β-Sn [I41/amd], at 3 GPa by PBEsol+D3(BJ) -> DOS within ~0.2 eV of E_F 0.439 states/eV per atom, average electron speed at the Fermi level 13.37 10⁵ m/s
BiCoO3 [P4mm], at 5 GPa by PBE (remark: doubtful) -> DOS within ~0.2 eV of E_F 0.334 states/eV per atom
ReTiSe4 [P-6m2] by revPBE -> DOS within ~0.2 eV of E_F 0.726 states/eV per atom, largest atomic spin magnetic moment 0.000 μ_B
CrFeB8 [P2/m], -1.2% biaxial strain in the (001) plane by PBEsol (remark: doubtful: the average over energy may be far from the value at the Fermi level itself, and can even change the other way) -> DOS within ~0.2 eV of E_F 0.217 states/eV per atom
Ga2NP [P-6m2] by rVV10 -> DOS within ~0.2 eV of E_F 0.123 states/eV per atom
Al2AgCo [P4/mmm], (001)-plane biaxial strain: -2.4% by PBE -> DOS within ~0.2 eV of E_F 0.356 states/eV per atom, degree of spin polarisation around E_F 26.17 %, largest atomic spin magnetic moment 0.441 μ_B
ZrSnTe4 [P-3m1], +1% biaxial strain in the (0001) plane by vdW-DF-cx -> DOS within ~0.2 eV of E_F 0.322 states/eV per atom
GaAg6Sb [Pmm2] by LDA -> DOS within ~0.2 eV of E_F 0.261 states/eV per atom